transition-state theory on RPBE//r²SCAN+rVV10 predicts that the etch step (*CH2)SiF2(CH3) + HCl(g) → *CH3 + SiClF2(CH3)(g) (HCl breaking the last Si-C back bond) on (101) surface of α-cristobalite SiO2 with a single-silanol density of 4.9 nm⁻² (1.63 nm² cell) (remark: r2SCAN+rVV10 missed its lab check on barriers) has a log10 of the rate of crossing the barrier in s⁻¹ (from the gas at 1 Torr, per free site, 25 °C) of -29.5, a log10 of the rate of crossing the barrier in s⁻¹ (from the gas at 1 Torr, per free site, 250 °C) of -15.8 and a log10 of the rate of crossing the barrier in s⁻¹ (from the gas at 1 Torr, per free site, 600 °C) of -8.4.
r²SCAN+rVV10 predicts that the reaction SiH2CH3* → SiH2* + CH3* (decomposition of an adsorbed fragment; the group's CH3 moves to a surface Si atom that is bonded to its site, and its Si atom bonds to a surface Si atom that is bonded to its site) at neighbouring atoms of two dimers in one row (Si-SiH2CH3 and Si-H) on otherwise adsorbate-free Si(001)-(2×1) (2.36 nm² cell) (remark: a bare dimer is flat rather than buckled in some state) has a zero-point correction to the activation barrier of -0.02 eV and a zero-point correction to the reaction energy of -0.01 eV.
rev-vdW-DF2 gives SiHF(ads) → SiH(ads) + F(ads) on the Mo(321) surface a F-Si distance in the transition state (breaking bond) of 2.07 Å, a magnitude of the transition state's imaginary frequency (rigid slab) of 185 cm-1, a net Bader charge on the adsorbate in the transition state of -0.84 e and a zero-point correction to the forward barrier of -0.02 eV.
HSE06-D3(BJ)//r²SCAN+rVV10 predicts that the reaction O-[C3H9Si]* + Hf(NMe2)4 → O-Hf(NMe2)3* + [C3H9Si]NMe2 (Hf(NMe2)4 = tetrakis(dimethylamido)hafnium) at a full inhibitor layer of (dimethylamino)trimethylsilane (bound by SiMe3(NMe2) + H* → SiC3H9* + C2H7N; 2.5 per nm²), less one molecule per cell, on amorphous HfO2 with 6.7×10¹⁴ OH/cm² (1.19 nm² cell) (remark: not checked against measurements; from a constrained structure, not a true saddle; one patch of a glass that a learned potential made; other bonds change too) has a transition-state energy (relative to the separated reactants) of 0.51 eV and an activation barrier (from the adsorbed state) of 1.76 eV.
r2SCAN gives Al_Zn in IGZO (P2/m) (Ga and Zn ordered in rows, charge +1, Cs symmetry, local vibrational mode: the 2nd highest of 2) (remark: may lie within the host's longitudinal optical band) a share of the mode's kinetic energy (on an O 1.79 Å from the defect's Al, the higher in share of 2 such) of 0.32, a share of the mode's kinetic energy (on an O 1.79 Å from the defect's Al, the lower in share of 2 such) of 0.23, a share of the mode's kinetic energy (on the defect's Al) of 0.20, a share of the mode's kinetic energy (on an O 1.84 Å from the defect's Al) of 0.02 and a share of the mode's kinetic energy (on an O 1.82 Å from the defect's Al) of 0.02.
LAK + Landauer transport gives oxygen at the Σ5 [001](310) symmetrical tilt grain boundary in fcc copper (interstitial, 2.47 solute atoms per nm²) (remark: the same calculation in r2SCAN missed its lab check on pure metals' clean boundaries) a specific resistance added to the clean boundary's of 0.329 fΩ m², a specific resistance of 0.486 fΩ m², a mean electron reflection probability of 35.7 % and a Landauer conductance per area of 0.7344 ×10¹⁵ S/m².
PBEsol predicts that the band of the bend of H bonded to two Si (the lower in wavenumber of 2 such; one mode per cell) at the reacting site after the step H* + H* → H2(g) (with both atoms from the first of two neighbouring top atoms that aren't dimerised (SiH-H and SiH-H); each site atom also has an outer H) on H-covered Ge(001)-2×1, with its top layer of Si (2.6 nm² cell) (remark: the product may have lower forms) has a harmonic wavenumber of 511 cm-1.
r2SCAN gives an O atom (bonded to 1 Ga and 3 Zn; 3.56 Å from the defect) at an O vacancy holding one H (charge +1; as H on metal; the missing O was bonded to 4 Zn; nearest metals Zn at 1.9 Å, Zn at 2.1 Å, Zn at 2.4 Å, Zn at 2.8 Å and Zn at 2.9 Å) in In-Ga-Zn oxide (amorphous, 1:1:4 metal atomic ratio) (remark: not checked against measurements; a learned potential made the glass; without the cell's charged background, about 0.2 eV higher per unit of positive charge; with the core hole its sign may differ) an initial-state O 1s binding-energy shift (relative to its element's mean in the defect-free film) of -0.16 eV and an initial-state O 1s binding-energy shift (relative to the same atom without the defect) of 0.07 eV.
detailed balance with unit sticking on rev-vdW-DF2 gives AlH2(Me-amd)(ads) on Ru(0001) (Me-amd: N,N'-dimethylacetamidinate) (remark: this method missed its lab check on binding energies; some starts fell apart, so it may be short-lived) a log10 of the desorption rate constant in s⁻¹ (200 °C) of -20.3, a log10 of the desorption rate constant in s⁻¹ (300 °C) of -13.7 and a log10 of the desorption rate constant in s⁻¹ (400 °C) of -9.2.
r2SCAN gives C_O in alpha-gallium oxide a distance from the C atom to its nearest neighbour, O (charge +4) of 1.32 Å, a displacement of the C atom from the lattice site (charge +4) of 1.45 Å, a distance from the C atom to its nearest neighbour, O (charge +2) of 1.48 Å, a displacement of the C atom from the lattice site (charge +2) of 1.19 Å, a distance from the C atom to its nearest neighbour, Ga (charge -1) of 1.92 Å and a displacement of the C atom from the lattice site (charge -1) of 0.01 Å.
rev-vdW-DF2 predicts that cleavage of fluorine from surface-bound CH3F, with CH3 and F both staying adsorbed, on RuAl(100) terminated by aluminum (remark: this method missed its lab check; a structure isn't fully relaxed) has an activation barrier from the adsorbed reactant of 0.32 eV and an energy of the transition state relative to the gas-phase reactant of 0.02 eV.
rev-vdW-DF2 gives Rh(CH2CHCH2)3* + H* → Rh(CH2CHCH2)2* + CH3CHCH2* on Rh(211) (remark: this method puts whole depositions too far uphill) a reaction energy (each species adsorbed separately) of -0.84 eV.
ωB97M-V//ωB97X-D3(BJ) predicts that the electron-induced heterolytic cleavage ZrI2 → ZrI⁺ + I⁻ in the gas phase (remark: not checked against measurements) has a thermochemical threshold energy at 0 K of 7.33 eV.
B2GP-PLYP-D3(BJ)//ωB97X-D3(BJ) gives the gas-phase dissociation SnH3Et → SnH2Et + H (remark: not checked against measurements) a bond dissociation energy at 0 K of 3.14 eV.
a mean-field microkinetic model on optB88-vdW//rev-vdW-DF2 (worse than guessing on published processes) gives IrSi thermal ALD (IrCp(CO)2 → SiH2Cl2) on IrSi(011) (Si-terminated, b < a < c) (doses: 10 Pa for 2 s then 100 Pa for 10 s, with 5 s purges) (remark: this model missed its lab check; growth from the precursor alone may be false; the precursor already loosens a ligand as it lands; the model has no sink for the precursor's carbon, so any that stays limits growth; some by-products' volatility is assumed; self-limited growth, with solid C favoured) a net Ir growth per cycle (400 °C) of 7.3 atoms/nm² and a net Si growth per cycle (400 °C) of 5.9 atoms/nm².
RPBE on r²SCAN geometries gives the stacking fault on the (110) plane of tungsten disilicide (I4/mmm) (with a shift of 1/4[1-11]) (remark: the same calculation in r2SCAN missed its lab check) a fault energy of 465 mJ/m².
ωB97X-D3(BJ) predicts that the pre-reaction adduct in the vapor-phase ligand substitution WF6 + SiH3N(CH3)2 → W(N(CH3)2)F5 + SiH3F (singlet) has a W-F distance (bond that the reaction breaks) of 1.90 Å, a W-F Mayer bond order (bond that the reaction breaks) of 0.89, a Si-N distance (bond that the reaction breaks) of 1.82 Å, a Si-N Mayer bond order (bond that the reaction breaks) of 0.84, a W-N distance (bond that the reaction forms) of 2.35 Å and a W-N Mayer bond order (bond that the reaction forms) of 0.48.
LAK on r²SCAN geometries gives an O atom (bonded to 2 In and 1 Ga; 2.71 Å from the defect) at an O vacancy holding one H (charge -1; as H on metal; the missing O was bonded to 1 In, 1 Ga and 1 Zn; nearest metals In at 2.0 Å, Zn at 2.1 Å, Ga at 2.6 Å, Ga at 3.2 Å and Zn at 3.5 Å) in In-Ga-Zn oxide (amorphous, 1:2:1 metal atomic ratio) (remark: such values missed their lab check; a learned potential made the glass; metals trap two of the electrons, and in HSE06 such forms are almost never as stable as charge +1; includes a lasting rearrangement of the glass) a quadrupole coupling C_Q of ¹⁷O of 4.77 MHz.
transition-state theory on r²SCAN+rVV10 predicts that the reaction Si-H + H2O → Si-OH + H2 of one molecule with one Si-H bond in amorphous SiN:H network in which H makes up 20% of the atoms (Si44N62H26 cell) (at one 1.48 Å bond picked as typical, with the attacked Si bonded to H at 1.48, N at 1.74, N at 1.75 and N at 1.78 Å, and the leaving H to 1 Si) (remark: not checked against measurements; the glass is a bond-switching model; no tunnelling or back reaction) has a log10 of the prefactor in s⁻¹ (including the zero-point term, 25 °C) of 14.3, a log10 of the rate constant in s⁻¹ (once the molecule is beside the bond, 400 °C) of -3.0, a log10 of the rate per bond in s⁻¹ (in equilibrium with the gas at 1 bar, 400 °C) of -5.1, a log10 of the prefactor in s⁻¹ (including the zero-point term, 400 °C) of 13.1, a log10 of the rate constant in s⁻¹ (once the molecule is beside the bond, 900 °C) of 3.5 and a log10 of the rate per bond in s⁻¹ (in equilibrium with the gas at 1 bar, 900 °C) of -0.4.
CCSD(T)//PBE0-D3(BJ) predicts that the gas-phase reaction WO(OEt)4 → WO(OEt)3 + OEt (remark: not checked against measurements) has a bond dissociation enthalpy at 298 K of 376.8 kJ/mol.
B3LYP-D4/C-PCM gives the sixth intermediate in the aqueous cleavage of the Si-N bond of Si(NH2)2F-NH2 (a cluster model of silicon nitride) by acid hydrolysis with H3O⁺ (3 further explicit waters, etchant at 1 mol/L, associative path; at this point: adduct) a Si-N distance (bond to the leaving group) of 1.950 Å.
ωB97X-D3(BJ) gives gaseous Mo(PhEt)2 (name: bis(ethylbenzene)molybdenum) a Hirshfeld charge on the Mo atom of 0.24 e and a Hirshfeld charge on each ethylbenzene ligand of -0.12 e.
r²SCAN-D4/SMD//B3LYP-D4 predicts that the formation of SiCl(OH)3 and SiH3Cl from Cl2 and Si(OH)3(SiH3) in aqueous solution (undissociated molecules at 1 mol/L in pure water, no explicit solvent) (remark: checked against only a few measurements) has a Gibbs energy of reaction at 25 °C of -388.1 kJ/mol.
r²SCAN+rVV10 gives an O vacancy near the interface of amorphous SiO2 on amorphous InGaZnO4 (model 2) (1.8 Å into the amorphous SiO2 from interface 1, total charge 0, reaction: Si-Si + H2O → Si-OH + H-Si) (remark: one path at one site in one model; the bonds that change differ from those named; may include a change elsewhere in the stack; more than one step, with one saddle converged; not checked against measurements) a forward barrier of 0.38 eV and a reverse barrier of 2.66 eV.
B3LYP-D4/C-PCM gives the intermediate in the aqueous cleavage of the Si-F bond of SiH(SiH3)2-F (a cluster model of silicon after a halogen's etch) by water (3 further explicit waters, in pure water, associative path; at this point: adduct) a Si-F distance (bond to the leaving group) of 1.780 Å, a Si-O distance (new bond) of 1.912 Å and an angle between the new bond and the bond to the leaving group of 175 degrees.
ωB97M-V//ωB97X-D3(BJ) gives gaseous Fe(CO)3(OH2)⁻ (doublet, in loosely held pieces, anion of: aquatricarbonyliron) (remark: a ground state's spin is unsure) an electronic energy of the quartet relative to the doublet of 0.39 eV.
PBE0-D3(BJ)//ωB97X-D3(BJ) predicts that gaseous ReI3 (name: rhenium triiodide) (remark: not checked against measurements) has a vertical ionization energy of 7.88 eV, an adiabatic ionization energy of 7.59 eV and an adiabatic electron affinity of 2.81 eV.
DD-RSH-CAM predicts that Ga_Li in trigonal lithium niobate has a transition level above valence band (+2/+1) of 5.17 eV and a transition level below conduction band (+2/+1) of 1.12 eV.
scalar-relativistic LDA predicts that an isolated pair of neutral K and Sb atoms (lowest electronic state found, relative to the separate atoms) (remark: not checked against measurements) has an interaction energy (0.6 Å apart) of 997.6 eV, an interaction energy (0.7 Å apart) of 589.4 eV, an interaction energy (0.8 Å apart) of 367.8 eV, an interaction energy (0.9 Å apart) of 242.0 eV, an interaction energy (1 Å apart) of 163.9 eV and an interaction energy (1.1 Å apart) of 112.2 eV.
ωB97M-V//ωB97X-D3(BJ) gives the gas-phase dissociation SnMe3(SiH3)⁻ → SnMe3⁻ + SiH3 (remark: not checked against measurements; the ion is at best metastable) a dissociation energy at 0 K of 1.05 eV.
r²SCAN+rVV10 predicts that a short-circuited LaNiO3/BaTiO3/LaNiO3 (001) capacitor with a tetragonal P4mm film and LaO-terminated electrodes (17 cation planes thick, ending in TiO2, cubic perovskite LaNiO3 strained to fit the film, abrupt single-domain model, planes counted from the interface that the polarization points away from) (remark: not checked against measurements) has a mean cation Bader charge in cation plane 13 of 2.30 e, a mean cation Bader charge in cation plane 14 of 1.56 e, a mean cation Bader charge in cation plane 15 of 2.30 e, a mean cation Bader charge in cation plane 16 of 1.56 e and a mean cation Bader charge in cation plane 17 of 2.29 e.
rev-vdW-DF2 predicts that solid Sn(C7H15N2O)2 (C7H15N2O has SMILES CN(C)C([O-])=NC(C)(C)C) (molecular crystal, space group P-1, 2 formula units per primitive cell) (remark: this method missed its lab check on differences between like compounds; this functional's sublimation energies depend on the pseudopotentials) has a static sublimation energy (no vibrations) of 125.7 kJ/mol, a sublimation enthalpy at 298 K of 120.6 kJ/mol, an energy to separate the crystal into unrelaxed molecules of 135.8 kJ/mol and an energy change of a free molecule on relaxing from its shape in the crystal of -10.1 kJ/mol.